DFT results

With HSE06 on r²SCAN geometries, we obtain for a Ga atom (bonded to 4 O; 3.74 Å from the defect) (the higher in coupling of 2 such) at an O vacancy holding one H (charge +1; as H on metal; the missing O was bonded to 1 In and 2 Zn; nearest metals Zn at 1.8 Å, Zn at 1.9 Å, In at 2.8 Å, Zn at 2.8 Å and Zn at 3.3 Å) in amorphous In-Ga-Zn oxide (In:Ga:Zn = 1:1:2) (remark: such values missed their lab check; a learned potential made the glass) a quadrupole coupling C_Q of ⁷¹Ga of 14.9 MHz.

Calculations on a Ga atom (bonded to 4 O; 2.86 Å from the defect) at an O vacancy (charge +2; the missing O was bonded to 2 In and 1 Ga; nearest metals In at 2.5 Å, In at 2.6 Å, Ga at 2.9 Å, Ga at 3.1 Å and In at 3.5 Å) in a-In-Ga-O (cation ratio In:Ga = 3:1) with HSE06 on r²SCAN geometries (remark: such values missed their lab check; a learned potential made the glass) yield a quadrupole coupling C_Q of ⁷¹Ga of -9.5 MHz.

Calculations on a Ga atom (bonded to 4 O; 3.80 Å from the defect) at an O vacancy holding one H (charge -1; as H on metal; the missing O was bonded to 1 Ga and 2 Zn; nearest metals Zn at 1.3 Å, Zn at 1.6 Å, Ga at 1.7 Å, In at 3.1 Å and Zn at 3.5 Å) in amorphous InGaZnO4 of low density (5.24 g/cm³) with DFT (r2SCAN) (remark: such values missed their lab check; a learned potential made the glass; metals trap two of the electrons, and in HSE06 such forms are almost never as stable as charge +1) yield a quadrupole coupling C_Q of ⁷¹Ga of -19.7 MHz and a field-gradient asymmetry η of 0.76.

With HSE06 on r²SCAN geometries, we obtain for a Ga atom (bonded to 4 O at 1.81 to 1.87 Å) (the higher in coupling of 2 such) in a-InGaZnO (In:Ga:Zn = 3:1:1) (defect-free, quenched sample 3) (remark: such values missed their lab check; a learned potential made the glass) a quadrupole coupling C_Q of ⁷¹Ga of 13.2 MHz.

With LAK on r²SCAN geometries, we obtain for a Ga atom (bonded to 5 O at 1.89 to 1.99 Å) in a-InGaZnO (In:Ga:Zn = 10:1:1) (defect-free, quenched sample 2) (remark: such values missed their lab check; a learned potential made the glass) a quadrupole coupling C_Q of ⁷¹Ga of 7.2 MHz.

Calculations on a Ga atom (bonded to 4 O; 2.86 Å from the defect) at interstitial H (charge -1; as a hydroxyl; nearest metals In at 2.6 Å, Ga at 2.6 Å, In at 2.6 Å, Ga at 2.9 Å and Ga at 3.3 Å) in a-InGaZnO (In:Ga:Zn = 1:2:1) with DFT (r2SCAN) (remark: such values missed their lab check; a learned potential made the glass; metals trap two of the electrons, and in HSE06 such forms are almost never as stable as charge +1; includes a lasting rearrangement of the glass) yield a quadrupole coupling C_Q of ⁷¹Ga of 8.2 MHz and a field-gradient asymmetry η of 0.56.

Calculations on a Ga atom (bonded to 4 O; 3.04 Å from the defect) at an O vacancy (charge +2; the missing O was bonded to 2 Ga and 2 Zn; nearest metals Ga at 2.2 Å, Ga at 2.4 Å, Zn at 2.5 Å, Zn at 2.7 Å and Ga at 3.0 Å) in a-Ga-Zn-O (cation ratio Ga:Zn = 5:1) with LAK on r²SCAN geometries (remark: such values missed their lab check; a learned potential made the glass; includes a lasting rearrangement of the glass; the sign means little, as η is near 1) yield a quadrupole coupling C_Q of ⁷¹Ga of 14.8 MHz.

Calculations on a Ga atom (bonded to 4 O; 3.92 Å from the defect) at an O vacancy holding one H (charge -1; as H on metal; the missing O was bonded to 2 Ga and 2 Zn; nearest metals Zn at 1.9 Å, Ga at 2.1 Å, Ga at 2.1 Å, Zn at 2.2 Å and Zn at 3.2 Å) in a-Ga-Zn-O (cation ratio Ga:Zn = 1:1) with HSE06 on r²SCAN geometries (remark: such values missed their lab check; a learned potential made the glass; metals trap two of the electrons, and in HSE06 such forms are almost never as stable as charge +1) yield a quadrupole coupling C_Q of ⁷¹Ga of 15.5 MHz.

Calculations on a Ga atom (bonded to 4 O; 2.52 Å from the defect) at interstitial H (charge -1; as a hydroxyl; nearest metals Ga at 2.5 Å, Ga at 2.5 Å, Ga at 2.6 Å, Ga at 2.7 Å and Ga at 2.7 Å) in amorphous Ga2O3 with HSE06 on r²SCAN geometries (remark: such values missed their lab check; a learned potential made the glass; metals trap two of the electrons, and in HSE06 such forms are almost never as stable as charge +1; includes a lasting rearrangement of the glass; the sign means little, as η is near 1) yield a quadrupole coupling C_Q of ⁷¹Ga of 21.1 MHz.

Calculations on a Ga atom (bonded to 5 O at 1.85 to 2.07 Å) in amorphous In-Ga oxide (In:Ga = 1:1) (defect-free, quenched sample 1) with r²SCAN with semicore states (remark: such values missed their lab check; a learned potential made the glass; the sign means little, as η is near 1) yield a quadrupole coupling C_Q of ⁷¹Ga of -19.1 MHz.

Calculations on a Ga atom (bonded to 5 O; 2.54 Å from the defect) at an O vacancy holding two H (charge +2; as one H on metal and a hydroxyl; the missing O was bonded to 1 Ga and 3 Zn; nearest metals Ga at 1.7 Å, Zn at 2.1 Å, Zn at 2.2 Å, Zn at 2.7 Å and Ga at 3.0 Å) in a-InGaZnO (In:Ga:Zn = 1:3:2) with LAK on r²SCAN geometries (remark: such values missed their lab check; a learned potential made the glass; includes a lasting rearrangement of the glass) yield a quadrupole coupling C_Q of ⁷¹Ga of 19.0 MHz.

With DFT (r2SCAN), we obtain for a Ga atom (bonded to 4 O; 3.61 Å from the defect) at interstitial H (charge -1; as H on metal; nearest metals In at 1.7 Å, In at 3.1 Å, In at 3.3 Å, Ga at 3.6 Å and Zn at 3.7 Å) in a-InGaZnO (In:Ga:Zn = 3:1:2) (remark: such values missed their lab check; a learned potential made the glass; usually not the lowest form at this charge) a quadrupole coupling C_Q of ⁷¹Ga of -10.4 MHz and a field-gradient asymmetry η of 0.50.

Calculations on a Ga atom (bonded to 5 O at 1.88 to 2.11 Å) in a-InGaZnO (In:Ga:Zn = 2:1:2) (defect-free, quenched sample 3) with DFT (r2SCAN) (remark: such values missed their lab check; a learned potential made the glass; the sign means little, as η is near 1) yield a quadrupole coupling C_Q of ⁷¹Ga of -3.6 MHz and a field-gradient asymmetry η of 0.93.

With LAK on r²SCAN geometries, we obtain for a Ga atom (bonded to 4 O at 1.83 to 1.89 Å) (the highest in coupling of 3 such) in a-InGaZnO (In:Ga:Zn = 1:4:1) (defect-free, quenched sample 2) (remark: such values missed their lab check; a learned potential made the glass) a quadrupole coupling C_Q of ⁷¹Ga of 25.5 MHz.

With HSE06 on r²SCAN geometries, we obtain for a Ga atom (neighbours O at 1.80, 1.83, 1.93 and 1.96 Å; nearest metal Ga at 2.91 Å; 2.04 Å from the defect) at an O vacancy (charge +2; the missing O was bonded to 3 Ga; nearest metals Ga at 2.0 Å, Ga at 2.2 Å, Ga at 2.3 Å, Ga at 3.2 Å and Ga at 3.9 Å) in a-In-Ga-O (cation ratio In:Ga = 1:5) (remark: such values missed their lab check; a learned potential made the glass) a quadrupole coupling C_Q of ⁷¹Ga of 35.7 MHz and a field-gradient asymmetry η of 0.74.

With HSE06 on r²SCAN geometries, we obtain for a Ga atom (bonded to 5 O at 1.87 to 2.08 Å) in a-InGaZnO (In:Ga:Zn = 2:2:1) (defect-free, quenched sample 5) (remark: such values missed their lab check; a learned potential made the glass) a quadrupole coupling C_Q of ⁷¹Ga of -27.1 MHz.